Computed values

1. interface of Si₀.₅₆₂₅Ge₀.₄₃₇₅ with Si₀.₉₃₇₅Ge₀.₀₆₂₅ on a (001) Si₀.₇₅Ge₀.₂₅ substrate: HSE06 + SOC ΔE_c (second layer relative to the first layer) -0.261 eV, ΔE_v (first layer relative to the second layer) 0.303 eV, calculated band gap of the first layer 0.936 eV, calculated band gap of the second layer 0.978 eV
2. interface of In₀.₆₈₇₅Ga₀.₃₁₂₅As with In₀.₁₈₇₅Al₀.₈₁₂₅As₀.₆₂₅Sb₀.₃₇₅ on a (001) In₀.₇₅Al₀.₂₅As substrate: HSE06 + SOC ΔE_c (second layer relative to the first layer) 1.12 eV, ΔE_v (first layer relative to the second layer) 0.0174 eV, calculated band gap of the first layer 0.405 eV, calculated band gap of the second layer 1.54 eV
3. interface of In₀.₇₅Ga₀.₂₅As₀.₄₃₇₅P₀.₅₆₂₅ with InP on a (001) InP substrate: HSE06 + SOC ΔE_c (second layer relative to the first layer) 0.156 eV, ΔE_v (first layer relative to the second layer) 0.229 eV, calculated band gap of the first layer 0.999 eV, calculated band gap of the second layer 1.38 eV
4. interface of In₀.₈₇₅Ga₀.₁₂₅As with In₀.₂₅Al₀.₇₅As₀.₅₆₂₅Sb₀.₄₃₇₅ on a (001) In₀.₇₅Al₀.₂₅As substrate: HSE06 + SOC ΔE_c (second layer relative to the first layer) 1.16 eV, ΔE_v (first layer relative to the second layer) 0.0152 eV, calculated band gap of the first layer 0.353 eV, calculated band gap of the second layer 1.53 eV
5. In0.4375Ga0.5625As0.375Sb0.625/In0.1875Al0.8125As0.9375Sb0.0625 on In0.625Al0.375As(001): HSE06 + SOC ΔE_c (second layer relative to the first layer) 0.414 eV, ΔE_v (first layer relative to the second layer) 0.850 eV, calculated band gap of the first layer 0.328 eV, calculated band gap of the second layer 1.59 eV
6. interface of In₀.₅Ga₀.₅As with In₀.₆₈₇₅Al₀.₃₁₂₅P on a (001) In₀.₃₇₅Ga₀.₆₂₅As substrate: HSE06 + SOC ΔE_c (second layer relative to the first layer) 0.689 eV, ΔE_v (first layer relative to the second layer) 0.590 eV, calculated band gap of the first layer 0.708 eV, calculated band gap of the second layer 1.99 eV
7. interface of InAs₀.₇₅P₀.₂₅ with In₀.₃₇₅Al₀.₆₂₅As on a (001) InP substrate: HSE06 + SOC ΔE_c (second layer relative to the first layer) 0.752 eV, ΔE_v (first layer relative to the second layer) 0.288 eV, calculated band gap of the first layer 0.570 eV, calculated band gap of the second layer 1.61 eV
8. GaAs0.4375Sb0.5625/In0.125Al0.875As on In0.125Al0.875As(001): HSE06 + SOC ΔE_c (second layer relative to the first layer) 0.0132 eV, ΔE_v (first layer relative to the second layer) 1.15 eV, calculated band gap of the first layer 0.786 eV, calculated band gap of the second layer 1.95 eV
9. interface of Si₀.₉₀₆₂₅Ge₀.₀₉₃₇₅ with Si₀.₆₅₆₂₅Ge₀.₃₄₃₇₅ on a (001) Si substrate: HSE06 + SOC ΔE_c (second layer relative to the first layer) 0.0872 eV, ΔE_v (first layer relative to the second layer) -0.258 eV, calculated band gap of the first layer 1.05 eV, calculated band gap of the second layer 0.875 eV
10. interface of In₀.₅Ga₀.₅As with In₀.₉₃₇₅Ga₀.₀₆₂₅As₀.₆₂₅P₀.₃₇₅ on a (001) InP substrate: HSE06 + SOC ΔE_c (second layer relative to the first layer) -0.000587 eV, ΔE_v (first layer relative to the second layer) 0.0678 eV, calculated band gap of the first layer 0.652 eV, calculated band gap of the second layer 0.719 eV
11. interface of In₀.₁₂₅Ga₀.₈₇₅N with In₀.₂₅Ga₀.₇₅N on a (101̄0) GaN substrate: HSE06 + SOC ΔE_c (second layer relative to the first layer) -0.288 eV, calculated band gap of the first layer 2.77 eV, calculated band gap of the second layer 2.43 eV
12. interface of β-Al₀.₅Ga₁.₅O₃ with β-Al₁.₅In₀.₂₅Ga₀.₂₅O₃ on a (2̄01) β-Al₀.₅Ga₁.₅O₃ substrate: a dielectric-dependent hybrid + SOC ΔE_c (second layer relative to the first layer) 0.672 eV, calculated band gap of the first layer 5.55 eV, calculated band gap of the second layer 6.34 eV